Calculated properties

1. tetragonal ordered Sn0.5Ge0.5S [P4/mmm]: DFT-PBE (remark: doubtful) Hill-averaged shear modulus G_H 37.70 GPa, polycrystalline Young's modulus (Hill) 92.88 GPa, C11 105.0 GPa, C12 53.55 GPa, C13 13.93 GPa, C33 146.6 GPa
2. AlAs [Pa-3]: GFN1-xTB (tight binding) Hill-averaged shear modulus G_H 35.46 GPa, polycrystalline Young's modulus (Hill) 90.43 GPa, C11 115.6 GPa, C12 42.76 GPa, C44 34.83 GPa, isotropic Poisson ratio (VRH) 0.275 [measured: AlAs (F-43m): shear modulus = 42.4 GPa, Young's modulus = 116 GPa, Poisson's ratio = 0.27]
3. tetragonal Ta2Al3 [P4/m]: PET-OMat-S (machine-learned potential) Hill-averaged shear modulus G_H 77.92 GPa, polycrystalline Young's modulus (Hill) 197.3 GPa, C11 241.6 GPa, C12 91.18 GPa, C13 99.92 GPa, C33 202.1 GPa
4. monoclinic ZrWGe2Si2 [C2]: PET-OMat-S (machine-learned potential) Hill-averaged shear modulus G_H 103.4 GPa, polycrystalline Young's modulus (Hill) 251.7 GPa, isotropic Poisson ratio (VRH) 0.217, longitudinal sound velocity v_l (polycrystalline) 5.870 km s⁻¹, polycrystalline transverse sound velocity 3.529 km s⁻¹, θ_D from the mean sound velocity 462.3 K
5. rock-salt GaAs [Fm-3m]: GFN1-xTB (tight binding) Hill-averaged shear modulus G_H 21.48 GPa, polycrystalline Young's modulus (Hill) 58.30 GPa, relative energy vs. the sphalerite-type polymorph 213.9 meV/atom, isotropic Poisson ratio (VRH) 0.357, longitudinal sound velocity v_l (polycrystalline) 3.977 km s⁻¹, polycrystalline transverse sound velocity 1.875 km s⁻¹ [measured: GaAs (F-43m): shear modulus = 48.7 GPa, Young's modulus = 119 GPa (single crystal), Poisson's ratio = 0.24, longitudinal speed of sound = 5.24 km/s, transverse speed of sound = 3.35 km/s (300 K)]
6. RuPtGeSi [P21]: PET-OMat-S (machine-learned potential) Hill-averaged shear modulus G_H 59.72 GPa, polycrystalline Young's modulus (Hill) 162.2 GPa, isotropic Poisson ratio (VRH) 0.358, longitudinal sound velocity v_l (polycrystalline) 4.852 km s⁻¹, polycrystalline transverse sound velocity 2.283 km s⁻¹, θ_D from the mean sound velocity 314.6 K
7. TiCu [R-3m]: PET-OMAD-S (machine-learned potential) Hill-averaged shear modulus G_H 29.76 GPa, polycrystalline Young's modulus (Hill) 82.18 GPa, C11 163.6 GPa, C12 77.00 GPa, C13 85.85 GPa, C33 221.8 GPa [measured: TiCu (amorphous): Young's modulus = 98.1 GPa]
8. monoclinic ordered Y3Al0.5Ga0.5N4 [C2/m]: SevenNet-l3i5 (machine-learned potential) Hill-averaged shear modulus G_H 73.71 GPa, polycrystalline Young's modulus (Hill) 193.7 GPa, isotropic Poisson ratio (VRH) 0.314, longitudinal sound velocity v_l (polycrystalline) 6.882 km s⁻¹, polycrystalline transverse sound velocity 3.583 km s⁻¹, θ_D from the mean sound velocity 502.4 K
9. LiInO2 [Cmmm]: SevenNet-l3i5 (machine-learned potential) Hill-averaged shear modulus G_H 18.76 GPa, polycrystalline Young's modulus (Hill) 51.64 GPa
10. monoclinic RuFeSe4 [P2/m]: DFT (LDA) Hill-averaged shear modulus G_H 98.04 GPa, polycrystalline Young's modulus (Hill) 242.0 GPa, isotropic Poisson ratio (VRH) 0.234, longitudinal sound velocity v_l (polycrystalline) 5.985 km s⁻¹, polycrystalline transverse sound velocity 3.526 km s⁻¹
11. rhombohedral ordered Ge2.5Si0.5N4 [R-3m]: PET-OMat-S+D3(BJ) (machine-learned potential) Hill-averaged shear modulus G_H 186.5 GPa, polycrystalline Young's modulus (Hill) 439.2 GPa, C11 514.7 GPa, C12 114.7 GPa, C13 54.45 GPa, C33 566.3 GPa
12. monoclinic Fe2MnNi [P2/m]: SevenNet-l3i5 (machine-learned potential) Hill-averaged shear modulus G_H 75.87 GPa, polycrystalline Young's modulus (Hill) 210.0 GPa, isotropic Poisson ratio (VRH) 0.384, longitudinal sound velocity v_l (polycrystalline) 6.952 km s⁻¹, polycrystalline transverse sound velocity 3.018 km s⁻¹, θ_D from the mean sound velocity 453.2 K
13. tetragonal In2PN [P-4m2]: MACE-MPA-0 (machine-learned potential) Hill-averaged shear modulus G_H 26.40 GPa, polycrystalline Young's modulus (Hill) 71.06 GPa, C11 123.6 GPa, C12 48.66 GPa, C13 64.64 GPa, C33 91.89 GPa
14. hexagonal Zr3Si3N8 [P-6]: PET-MAD-S 1.6+D3(BJ) (machine-learned potential) Hill-averaged shear modulus G_H 37.91 GPa, polycrystalline Young's modulus (Hill) 102.2 GPa, C11 141.2 GPa, C12 99.34 GPa, C13 59.31 GPa, C33 323.0 GPa
15. SiGe [C2/m]: PET-OMat-S (machine-learned potential) Hill-averaged shear modulus G_H 52.61 GPa, polycrystalline Young's modulus (Hill) 126.8 GPa, isotropic Poisson ratio (VRH) 0.206, empirically predicted hardness H_V 7.943 GPa, longitudinal sound velocity v_l (polycrystalline) 6.104 km s⁻¹, polycrystalline transverse sound velocity 3.716 km s⁻¹
16. TaCoRe [P3m1]: MACE-MPA-0 (machine-learned potential) Hill-averaged shear modulus G_H 58.41 GPa, polycrystalline Young's modulus (Hill) 162.4 GPa, C11 355.2 GPa, C12 200.5 GPa, C13 173.9 GPa, C33 405.3 GPa
17. cubic cesium cadmium trichloride: DFT-PBEsol Hill-averaged shear modulus G_H 16.42 GPa, polycrystalline Young's modulus (Hill) 42.78 GPa, C11 64.85 GPa, C12 21.72 GPa, C44 13.67 GPa
18. InAl5PAs5 [Cm]: MACE-MPA-0 (machine-learned potential) Hill-averaged shear modulus G_H 33.16 GPa, polycrystalline Young's modulus (Hill) 87.17 GPa, isotropic Poisson ratio (VRH) 0.315, empirically predicted hardness H_V 5.007 GPa, longitudinal sound velocity v_l (polycrystalline) 5.665 km s⁻¹, polycrystalline transverse sound velocity 2.946 km s⁻¹
19. tetragonal FeCo2Ni [P4/mmm]: EAM (force field) Hill-averaged shear modulus G_H 57.16 GPa, polycrystalline Young's modulus (Hill) 153.3 GPa, C11 192.1 GPa, C12 144.9 GPa, C13 146.8 GPa, C33 190.2 GPa
20. trigonal CuZn2O3 [P3m1]: SevenNet-0 (machine-learned potential) Hill-averaged shear modulus G_H 28.40 GPa, polycrystalline Young's modulus (Hill) 79.33 GPa, C11 173.9 GPa, C12 119.3 GPa, C13 97.18 GPa, C33 179.7 GPa
21. cubic Pd3Ir [Pm-3m]: SevenNet-l3i5 (machine-learned potential) Hill-averaged shear modulus G_H 65.20 GPa, polycrystalline Young's modulus (Hill) 177.5 GPa, C11 263.0 GPa, C12 187.5 GPa, C44 94.03 GPa, isotropic Poisson ratio (VRH) 0.361
22. rhombohedral ordered Sc0.5Ga0.5N [R-3m]: PET-OMAD-S (machine-learned potential) Hill-averaged shear modulus G_H 97.49 GPa, polycrystalline Young's modulus (Hill) 254.7 GPa, C11 424.5 GPa, C12 143.2 GPa, C13 106.8 GPa, C33 412.9 GPa
23. monoclinic Ta5NbN6 [Cm]: PET-MAD-S 1.6 (machine-learned potential) Hill-averaged shear modulus G_H 169.5 GPa, polycrystalline Young's modulus (Hill) 421.1 GPa
24. orthorhombic AgCuAl [Imm2]: MACE-MPA-0 (machine-learned potential) Hill-averaged shear modulus G_H 22.51 GPa, polycrystalline Young's modulus (Hill) 62.76 GPa, isotropic Poisson ratio (VRH) 0.394, longitudinal sound velocity v_l (polycrystalline) 4.151 km s⁻¹, polycrystalline transverse sound velocity 1.737 km s⁻¹, θ_D from the mean sound velocity 238.7 K